Calculated properties

formula; system; functional; remark; transition-state Ta–I bond length for the bond being broken [angstrom]; imaginary frequency of the transition state (magnitude, rigid slab) [cm^-1]; net Bader charge of the adsorbate at the transition state [e]; ZPE difference between transition state and initial state [eV]
reaction TaI* → Ta* + I* on Al-terminated Al₃Ta(110) precovered with 9.3 C per nm²; 1.4 nm² surface supercell; rev-vdW-DF2; "the layer has a lower arrangement that the search missed; the surface itself rearranges; counts from the reactant's rearranged layer; the search may have missed a lower arrangement of the layer; may include a further rebuilding of the surface"; 3.50; 36; 0.34; -0.01